Simulation summary

Q: What does HSE06-D3(BJ)//r2SCAN+rVV10 give for the reaction [C4H9S]* + HfCl4 → Cl* + [C4H9S]HfCl3 at a full inhibitor layer of butanethiol (bound by BuSH + NH2* → C4H9S* + NH3; 3.8 per nm²), less one molecule per cell, on aminated monoclinic HfO<sub>2</sub>(001) surface with 3.8 NH<sub>2</sub> and 3.8 OH groups per nm² (all in bridging sites) (lateral cell area: 1.06 nm²) (remark: not checked against measurements; the slab has a lower form)?
A: The overall reaction energy, separated reactants to separated products is 0.69 eV.

Q: What does transition-state theory on rev-vdW-DF2//r2SCAN+rVV10 give for the reaction C4H10N* + H2 → BuNH2 + H* at a full inhibitor layer of butylamine (bound by BuNH2 → C4H10N* + ½ H2; 2.5 per nm²) on bare Ru(0001) slab (1.57 nm² periodic slab, gas held at 10 Pa) (remark: r2SCAN+rVV10 missed its lab check on layers' densities and losses; a lower path may exist)?
A: The log10 k<sub>r</sub> (reverse reaction, k<sub>r</sub> in s⁻¹) at 250 °C is 1.5 and the log10 of the reactive sticking probability at 250 °C is -4.5.

Task: estimate the transition-state theory on r2SCAN+rVV10 result for the reaction [C5H7O2]* + Zr(NMe2)4 → NMe2* + [C5H7O2]Zr(NMe2)3* (Zr(NMe2)4 = tetrakis(dimethylamido)zirconium) at a full inhibitor layer of acetylacetone (enol) (bound by Hacac → C5H7O2* + ½ H2; 3.4 per nm²), less one molecule per cell, on bare TiN(100) slab (1.78 nm² periodic slab, gas held at 10 Pa) (remark: not checked against measurements; from a constrained structure, not a true saddle; the top may be a constrained point on the way into the layer; with estimated vibrations).
Answer: Arrhenius activation energy at 250 °C, relative to the adsorbed state 1.54 eV, log10 k<sub>fwd</sub> (k<sub>fwd</sub> in s⁻¹, adsorbed reactant) at 250 °C -7.4 and log10(r<sub>fwd</sub> / s⁻¹) per site at 250 °C, reverse reaction neglected -15.8

Task: estimate the rev-vdW-DF2//r2SCAN+rVV10 result for the reaction [C6H5N]H* + SiH3(NSi2H6) → [C6H5N]SiH3* + disilazane at a full inhibitor layer of aniline (bound by aniline → C6H6N* + ½ H2; 2.7 per nm²) on bare W(110) (1.48 nm² cell) (remark: not checked against measurements; from a constrained structure, not a true saddle).
Answer: apparent activation energy relative to the separated reactants -0.21 eV and activation energy from the adsorbed state 0.40 eV

Q: What does r2SCAN+rVV10 give for dicobalt hexacarbonyl tert-butylacetylene adsorbed on methylated amorphous SiO2 (a model of SiOCH), with 2.8 Si-CH3 and 1.4 OH per nm² (1.45 nm² cell) (remark: not checked against measurements; one patch of a glass that a learned potential made; the slab may have a lower form)?
A: The E<sub>ads</sub> of the molecule (negative = bound) is -0.75 eV.

Task: estimate the optB88-vdW//r2SCAN+rVV10 result for the reaction HfCp(NMe2)3 → C11H22HfN3* + H* (by C-H scission; HfCp(NMe2)3 = (cyclopentadienyl)tris(dimethylamido)hafnium) at a full inhibitor layer of butanoic acid (bound by nPrCOOH → C4H7O2* + ½ H2; 6.1 per nm²) on bare Cu(111) (1.48 nm² cell) (remark: not checked against measurements; a surface atom is drawn up, over an unknown barrier; from a constrained structure, not a true saddle; the inhibitors move aside, over an unknown barrier).
Answer: apparent activation energy relative to the separated reactants 2.68 eV, activation energy from the adsorbed state 3.44 eV and ΔE<sub>TS</sub>, inhibited minus uninhibited surface, each at its best site 3.22 eV